Calculated properties

[DFT (r2SCAN)] amorphous InGaZnO4 cooled from the melt at 3 K/ps, O atom (bonded to 2 Ga and 1 Zn; to 3 Ga and 1 Zn without the defect; 3.18 Å from the defect) at an O vacancy (charge +2; the missing O was bonded to 1 In and 2 Ga; nearest metals Ga at 2.2 Å, In at 2.5 Å, Ga at 2.7 Å, Ga at 3.2 Å and In at 3.7 Å) (remark: such values missed their lab check; a learned potential made the glass; includes a lasting rearrangement of the glass): quadrupole coupling C_Q of ¹⁷O = -4.76 MHz, field-gradient asymmetry η = 0.54
[LAK on r2SCAN geometries] amorphous In-Ga-Zn-O (In:Ga:Zn = 2:2:1), O atom (bonded to 2 In and 1 Ga; 3.16 Å from the defect) at interstitial H (charge -1; as a hydroxyl; nearest metals Ga at 2.5 Å, In at 2.7 Å, Ga at 3.2 Å, In at 3.2 Å and Ga at 3.5 Å) (remark: such values missed their lab check; a learned potential made the glass; it may ionize in a larger cell; metals trap two of the electrons, and in HSE06 such forms are almost never as stable as charge +1; includes a lasting rearrangement of the glass): quadrupole coupling C_Q of ¹⁷O = 4.48 MHz
[HSE06 on r2SCAN geometries] amorphous In-Ga-Zn-O (In:Ga:Zn = 1:1:2), O atom (bonded to 3 In and 1 Zn; 3.89 Å from the defect) at interstitial H (charge -1; as a hydroxyl; nearest metals Zn at 2.3 Å, Zn at 2.4 Å, In at 2.5 Å, Zn at 2.8 Å and Zn at 3.1 Å) (remark: such values missed their lab check; a learned potential made the glass; metals trap two of the electrons, and in HSE06 such forms are almost never as stable as charge +1): quadrupole coupling C_Q of ¹⁷O = -3.06 MHz
[DFT (r2SCAN)] amorphous In-Ga-Zn-O (In:Ga:Zn = 1:3:6), O atom (bonded to 1 Ga and 3 Zn; 3.32 Å from the defect) at an O vacancy holding two H (charge 0; as two H on metals; the missing O was bonded to 1 Ga and 3 Zn; nearest metals Ga at 1.9 Å, Zn at 2.0 Å, Zn at 2.0 Å, Zn at 2.3 Å and Ga at 3.4 Å) (remark: such values missed their lab check; a learned potential made the glass): quadrupole coupling C_Q of ¹⁷O = -2.91 MHz, field-gradient asymmetry η = 0.77
[LAK on r2SCAN geometries] amorphous In-Ga mixed oxide with a molar In-to-Ga ratio of 1:5, O atom (bonded to 3 Ga at 1.84 to 1.96 Å), defect-free quenched configuration #2 (remark: such values missed their lab check; a learned potential made the glass): quadrupole coupling C_Q of ¹⁷O = 5.84 MHz
[HSE06 on r2SCAN geometries] amorphous In-Ga-Zn-O (In:Ga:Zn = 4:2:3), O atom (bonded to 1 In, 1 Ga and 2 Zn; 3.44 Å from the defect) at interstitial H (charge -1; as a hydroxyl; nearest metals Zn at 2.4 Å, Ga at 2.5 Å, Zn at 3.0 Å, In at 3.2 Å and Ga at 3.3 Å) (remark: such values missed their lab check; a learned potential made the glass; it may ionize in a larger cell; metals trap two of the electrons, and in HSE06 such forms are almost never as stable as charge +1; includes a lasting rearrangement of the glass): quadrupole coupling C_Q of ¹⁷O = 2.84 MHz
[HSE06 on r2SCAN geometries] amorphous In-Ga mixed oxide with a molar In-to-Ga ratio of 1:1, O atom (bonded to 2 In and 2 Ga; 2.48 Å from the defect) at an O vacancy (charge +2; the missing O was bonded to 1 In and 2 Ga; nearest metals Ga at 2.3 Å, Ga at 2.3 Å, Ga at 2.6 Å, Ga at 2.8 Å and In at 3.1 Å) (remark: such values missed their lab check; a learned potential made the glass): quadrupole coupling C_Q of ¹⁷O = 4.42 MHz